Formula & Space group & Theory & Result \\
\hline
monoclinic KCeVWO$_6$ & #8 & r²SCAN+U & effective mass of electrons along the crystallographic b axis 0.96 m0; electron effective mass m$_e$* along the c direction 1.3 m0 \\
monoclinic SrGeSe$_3$ & #12 & r²SCAN+rVV10 & electron effective mass m* along a direction tilted 17° from the reciprocal axis a* 0.23 m0; effective mass of electrons along the crystallographic b axis 0.36 m0; m$_e$* at 17° from c 0.61 m0 \\
tetragonal La$_2$Hf$_2$O$_5$S$_2$ & #139 & r²SCAN & electron effective mass in the ab plane 0.47 m0 \\
orthorhombic NbI$_2$F$_2$ & #71 & r²SCAN+rVV10 & electron effective mass m$_e$* along the c direction 2.8 m0; m$_e$*[100] 4.9 m0; effective mass of electrons along the crystallographic b axis 5.8 m0 \\
triclinic K$_2$IF$_5$ & #2 & r²SCAN & effective electron mass at 9° to the [110] direction 2.5 m0; effective electron mass at 19° to the [101] direction 4.9 m0; effective electron mass at 11° to the [1$\bar{1}$$\bar{1}$] direction 6.2 m0 \\
orthorhombic magnesium copper arsenide MgCuAs & #62 & r²SCAN & m$_e$*[100] 0.23 m0; effective mass of electrons along the crystallographic b axis 0.24 m0; electron effective mass m$_e$* along the c direction 0.28 m0 \\
C7H9AuCl2N & C2/m & r²SCAN+rVV10 & electron effective mass m$_e$* along the c direction 0.53 m0 \\
V3O4F2 & Pc & r²SCAN+U & effective electron mass at 6° to the [10$\bar{1}$] direction 1.3 m0; effective mass of electrons along the crystallographic b axis 7.4 m0; electron effective mass m* along a direction tilted 24° from the reciprocal axis a* 13 m0 \\
alpha-WCl$_6$ & - & r²SCAN+rVV10 & electron effective mass in the ab plane 1.5 m0; electron effective mass m$_e$* along the c direction 2.8 m0 \\
RbCuMnBr6 & C2 & r²SCAN+U+rVV10 & effective mass of electrons along the crystallographic b axis 0.93 m0; electron effective mass m* along a direction tilted 17° from the reciprocal axis a* 39 m0 \\
monoclinic rubidium copper neptunium telluride Rb$_2$Cu$_2$NpTe$_4$ & #12 & r²SCAN+rVV10 & conduction-band effective mass at 3° from the a axis 1.2 m0; effective mass of electrons along the crystallographic b axis 6.5 m0; electron mass 3° off the ab-plane normal 16 m0 \\
takedaite (Ca$_3$(BO$_3$)$_2$) & - & r²SCAN & electron effective mass in the ab plane 0.68 m0; electron effective mass m$_e$* along the c direction 0.38 m0 \\
monoclinic C$_{13}$H$_{14}$Cl$_2$N$_4$OZn & #13 & r²SCAN+rVV10 & electron effective mass m* along a direction tilted 5° from the reciprocal axis a* 1.9 m0; effective mass of electrons along the crystallographic b axis 9.5 m0 \\
orthorhombic zirconium tin oxide ZrSnO$_4$ & #65 & r²SCAN & electron effective mass m$_e$* along the c direction 0.37 m0; m$_e$*[100] 0.40 m0; effective mass of electrons along the crystallographic b axis 0.49 m0 \\
triclinic iron tin fluoride FeSn$_2$F$_6$ & #2 & r²SCAN+U+rVV10 & electron effective mass at 20° from the normal to the ac plane 0.82 m0; electron effective mass m* along a direction tilted 13° from the reciprocal axis a* 0.95 m0; m$_e$* at 15° from c 1.9 m0 \\
Rb2TcI4Br2 & I4/mmm & r²SCAN+rVV10 & electron effective mass in the ab plane 2.4 m0; electron effective mass m$_e$* along the c direction 2.5 m0 \\
monoclinic zirconium tin sulfide ZrSnS$_4$ & #12 & r²SCAN+rVV10 & electron effective mass m$_e$* along the c direction 0.26 m0; effective mass of electrons along the crystallographic b axis 0.49 m0; electron effective mass m* parallel to the reciprocal axis a* 2.6 m0 \\
C10H14N8O5 & Pmmn & r²SCAN+rVV10 & electron effective mass m$_e$* along the c direction 2.2 m0; m$_e$*[100] 15 m0; effective mass of electrons along the crystallographic b axis 20 m0 \\
CdGeO$_3$ ilmenite & - & r²SCAN & electron effective mass in the ab plane 0.24 m0; electron effective mass m$_e$* along the c direction 0.22 m0 \\
zircon-type SmAsO$_4$ & - & r²SCAN & electron effective mass in the ab plane 0.48 m0; electron effective mass m$_e$* along the c direction 0.48 m0 \\
orthorhombic yttrium copper telluride YCuTe$_2$ & #62 & r²SCAN+rVV10 & effective mass of electrons along the crystallographic b axis 0.29 m0; m$_e$*[100] 0.64 m0; electron effective mass m$_e$* along the c direction 4.3 m0 \\
Ba3Te2S & P-3m1 & r²SCAN+rVV10 & electron effective mass in the ab plane 0.40 m0; electron effective mass m$_e$* along the c direction 0.42 m0 \\
orthorhombic cesium calcium scandium fluoride CsCaScF$_6$ & #74 & r²SCAN & m$_e$*[100] 1.6 m0; electron effective mass m$_e$* along the c direction 14 m0; effective mass of electrons along the crystallographic b axis 15 m0 \\
tetragonal manganese indium aluminum selenide MnInAlSe$_4$ & #82 & r²SCAN+rVV10 & electron effective mass in the ab plane 0.30 m0; electron effective mass m$_e$* along the c direction 0.43 m0 \\
monoclinic SrAs$_2$O$_6$ & #15 & r²SCAN & electron effective mass m* along a direction tilted 3° from the reciprocal axis a* 0.62 m0; electron effective mass perpendicular to that direction 0.44 m0 \\
orthorhombic IrPTe & #61 & r²SCAN & electron effective mass m$_e$* along the c direction 0.28 m0; effective mass of electrons along the crystallographic b axis 0.75 m0; m$_e$*[100] 0.86 m0 \\
monoclinic C$_{10}$H$_{10}$CdCl$_2$N$_2$S$_2$ & #15 & r²SCAN+rVV10 & m$_e$* at 11° from c 3.0 m0; effective mass of electrons along the crystallographic b axis 3.5 m0; electron effective mass m* along a direction tilted 11° from the reciprocal axis a* 8.4 m0 \\
monoclinic MnPdAsO$_6$ & #15 & r²SCAN+U & electron effective mass m* along a direction tilted 22° from the reciprocal axis a* 0.79 m0; effective electron mass at 7° to the [10$\bar{1}$] direction 1.2 m0; effective mass of electrons along the crystallographic b axis 8.9 m0 \\
tetragonal Ba$_8$As$_5$I & #82 & r²SCAN+rVV10 & electron effective mass in the ab plane 1.0 m0; electron effective mass m$_e$* along the c direction 0.35 m0 \\
orthorhombic thallium silver thorium selenide TlAgThSe$_3$ & #63 & r²SCAN+rVV10 & m$_e$*[100] 0.67 m0; effective mass of electrons along the crystallographic b axis 0.96 m0; electron effective mass m$_e$* along the c direction 0.98 m0 \\
monoclinic rubidium terbium holmium selenide Rb$_3$TbHo$_2$Se$_6$ & #12 & r²SCAN+rVV10 & effective mass of electrons along the crystallographic b axis 0.45 m0; m$_e$*[100] 0.45 m0; conduction-band effective mass normal to the (001) plane 0.67 m0 \\
triclinic lanthanum cobalt bromide La$_6$CoBr$_{10}$ & #2 & r²SCAN+rVV10 & conduction-band effective mass at 21° from the a axis 8.2 m0; electron mass 12° off the ab-plane normal 13 m0; effective electron mass at 19° to the [110] direction 16 m0 \\